Computed values

At the HSE06 hybrid DFT level, Zn4InMg3Ca2 in C222 shows a calculated band-gap energy of 0.00 eV.
At the r2SCAN meta-GGA level, SnB2TiS6 in R-3 (+0.5% biaxial strain in the (0001) plane) (remark: without LO-TO splitting) shows a highest optical phonon frequency at Γ of 807 1/cm.
At the DFT (PBEsol) level, Ba6CoNi2Ge3 in Cm shows a calculated density of 4.971 g/cm³, a mean nearest-neighbor separation of 2.831 Å, a lattice parameter along the a axis of 7.342 Å, a length of lattice vector b of 12.73 Å, a unit cell dimension c of 9.060 Å and an interaxial angle β in the conventional cell of 106.0 degrees.
At the DFT-LDA level, In2Ga3SbAs4 in R3m shows a formation energy of -0.19 eV per atom.